* hexagonal ordered Sc0.5In0.5N (space group P-6m2, No. 187), +3.6% uniaxial deformation along [0001], cell otherwise fixed: GGA-PBEsol calculated minimum vertical band gap 0.391 eV
* monoclinic HfZrSr2O6 (space group Cm, No. 8): HSE06@PBE calculated minimum vertical band gap 5.840 eV
* orthorhombic ordered GaP0.75As0.25 (space group Amm2, No. 38), at 1.5 gigapascals: GW (G0W0 from PBEsol) calculated minimum vertical band gap 1.936 eV
* orthorhombic ordered W0.75Mo0.25Se2 (space group Pmm2, No. 25), ε_biax = +1.5% in the (010) plane: HSE06@PBE calculated minimum vertical band gap 1.579 eV